DFT results

Ti5VN6 (titanium vanadium nitride) (C2/m), (100) face, 18.8 Å thick by r2SCAN -> specific surface energy 1.29 J m-2
Cu3Au-type MnPt3(111), 6.8 Å thick by LDA (VWN) (remark: doubtful: it includes the strain energy of another functional's geometry) -> specific surface energy 2.27 J m-2
As1 Ga3 P2(11-20) (P3m1), 7.8 Å thick by PBEsol -> specific surface energy 0.78 J m-2
Co-Pd-Ni compound CoPdNi (P3m1), (11-20) face, 6.6 Å thick by r2SCAN (remark: doubtful: it includes the strain energy of another functional's geometry) -> specific surface energy 1.82 J m-2
scandium monogermanide(010) (Cmcm), 5.1 Å thick by LDA (remark: doubtful: it includes the strain energy of another functional's geometry) -> specific surface energy 1.23 J m-2
L12 Fe3Ni (Pm-3m), (111) surface, 8.3 Å film by PBEsol (remark: doubtful: it includes the strain energy of another functional's geometry) -> specific surface energy 2.49 J m-2
InGaS3 (indium gallium sulfide) (R32), (10-10) face, 5.6 Å thick by PBE -> specific surface energy -0.01 J m-2
Ag1 Br1 Cl1 Na1(11-20) (R3m), 4.1 Å thick by PBE -> specific surface energy 0.11 J m-2
Li-Mg compound Li5Mg (P-6m2), (11-20) face, 6.1 Å thick by PBEsol -> specific surface energy 0.57 J m-2
Hf-Au compound Hf2Au (I4/mmm), (001) face, 11.7 Å thick by PET-OMat-S (machine-learned potential) -> specific surface energy 2.34 J m-2
GaAlSb2 (R3m), (11-20) surface, 6.6 Å film by LDA -> specific surface energy 0.71 J m-2
sodium hexafluorobismuthate(001) (Fm-3m), 13.0 Å thick by r2SCAN -> specific surface energy 0.11 J m-2
As3 Ga4 In1 Sb2(010) (Cm), 8.4 Å thick by PET-OMAD-S (machine-learned potential) -> specific surface energy 0.53 J m-2
ordered Sn0.5Si0.5O2(100) (P-42_1m), 9.1 Å thick by PBE -> specific surface energy 0.74 J m-2
titanium monosilicide(100) (Cmmm), 9.0 Å thick by PBEsol -> specific surface energy 1.80 J m-2
Bi1 Na1 S1 Se1(11-20) (R3m), 8.2 Å thick by AM05 -> specific surface energy 0.43 J m-2
cadmium sulphide(10-10) (P6_3mc), 10.9 Å thick by TPSS (remark: doubtful: it includes the strain energy of another functional's geometry) -> specific surface energy 0.40 J m-2
indium(III) oxide(0001) (P3_121), 9.8 Å thick by MACE-MPA-0 (machine-learned potential) -> specific surface energy 1.25 J m-2
YNi2B2C (I4/mmm), (100) surface, 5.3 Å film by CHGNet 0.3.0 (machine-learned potential) -> specific surface energy 1.16 J m-2
body-centered cubic potassium metal(001), 10.4 Å thick by LDA (remark: doubtful: it includes the strain energy of another functional's geometry) -> specific surface energy 0.15 J m-2 [expt.: K (Im-3m): mean surface energy = 0.12 J/m²]
Ga2S2Te (I41md), (100) surface, 14.5 Å film by PBE -> specific surface energy 0.41 J m-2
Li2NbBiO6 (lithium niobium bismuth oxide) (R-3), (11-20) face, 5.3 Å thick by PBE -> specific surface energy 0.74 J m-2
Al2 As2 In3 Sb3(100) (Imm2), 8.9 Å thick by PBE -> specific surface energy 0.42 J m-2
Al4 As1 Ga1 P4(11-20) (R3m), 3.9 Å thick by LDA (remark: doubtful: it includes the strain energy of another functional's geometry) -> specific surface energy 0.82 J m-2
Fe4Co (I4/mmm), (001) surface, 21.4 Å film by r2SCAN+rVV10 (remark: doubtful: it includes the strain energy of another functional's geometry) -> specific surface energy 2.97 J m-2
Co2Cu2Al (Imm2), (110) surface, 4.1 Å film by r2SCAN (remark: doubtful: it includes the strain energy of another functional's geometry) -> specific surface energy 1.64 J m-2
Bi1 O6 Sb1 Sr1(11-20) (P312), 8.2 Å thick by PBE+D3(BJ) (remark: doubtful: it includes the strain energy of another functional's geometry) -> specific surface energy 1.33 J m-2
In2CTe (R3m), (11-20) surface, 7.9 Å film by PBEsol -> specific surface energy 0.53 J m-2
K2NiF4-type potassium tetrafluoromanganate(II), (001) face, 13.1 Å thick by LDA (remark: doubtful: it includes the strain energy of another functional's geometry) -> specific surface energy 0.33 J m-2
TiNbSi2 (titanium niobium silicide) (Cmmm), (010) face, 6.7 Å thick by LDA (remark: doubtful: it includes the strain energy of another functional's geometry) -> specific surface energy 1.58 J m-2
Al1 Ga1 In3 N2 Sb3(010) (Cm), 8.0 Å thick by PET-MAD-S 1.6 (machine-learned potential) -> specific surface energy 0.29 J m-2
ordered In0.8Ga0.2Sb(100) (Imm2), 4.6 Å thick by PBEsol -> specific surface energy 0.39 J m-2